Simulation summary

Z-phase CrTaN (P4/nmm) / r²SCAN / max. atomic moment: 0.89 μ_B / saturation magnetisation μ_0M_s: 0.00 T / modulus of the electron spin polarization P(EF): 0.00 % / energetic preference for ferromagnetism over the lowest-lying alternative ordering: -10 meV per magnetic atom
RuMoF6 (Imma) / r2SCAN+U / average volume per atom: 19.4 Å³/atom
SrCrCoPdP3 (P2/c) / r²SCAN / density ρ: 5.57 g/cm^3 / formation energy ΔEcp relative to the most competing phases: 80 meV per atom / cohesive energy per atom: 4.18 eV/atom / density of states at the Fermi level: 0.40 per eV per atom
double perovskite NiMnIn2O6 / r2SCAN+U / density ρ: 7.00 g/cm^3 / formation energy ΔEcp relative to the most competing phases: 43 meV per atom
K8MnGa4Al3O16(OH)4 (P1) / HSE / calculated smallest direct gap: 1.67 eV / calculated band-gap energy (incl. SOC): 1.58 eV
Fe4Co3Ni (P4/mmm) / r²SCAN / max. atomic moment: 3.10 μ_B / saturation magnetisation μ_0M_s: 2.34 T / modulus of the electron spin polarization P(EF): 65 % / energetic preference for ferromagnetism over the lowest-lying alternative ordering: 263 meV per magnetic atom
CaLa3Fe2Ti2P2N6 (P4mm), double counting: fixed, bands: pbesol, kelvin: 600 / PBEsol+DMFT at 600 K with a fixed double counting, paramagnetic / calculated paramagnetic-phase band gap from dynamical mean-field theory: 0.0 eV / mass enhancement m*/m from DFT+DMFT: 1.56 / DMFT-calculated electronic heat capacity coefficient per f.u.: 20.2 mJ/(mol K²) / largest PM-state long-lived site magnetic moment along one axis calculated with DMFT: 0.71 μ_B / highest DMFT-calculated instantaneous local moment along the quantization axis: 1.93 μ_B
Ag2TcBr6 (P-31m) / r²SCAN / shear elastic modulus: 9 GPa / Young's modulus: 26 GPa
CsTl2Fe3O6 (P21) / HSE / calculated band gap: 3.26 eV
Al9P (Pmm2) / r²SCAN / density ρ: 2.69 g/cm^3 / formation energy ΔEcp relative to the most competing phases: 31 meV per atom / cohesive energy per atom: 3.69 eV/atom / density of states at the Fermi level: 0.30 per eV per atom
WFeBi2 (Pm) / r2SCAN+rVV10 / max. atomic moment: 2.98 μ_B / modulus of the electron spin polarization P(EF): 20 %
Cs5KAsI3 (P21) / r²SCAN / magnetic moment: 0.00 μB/atom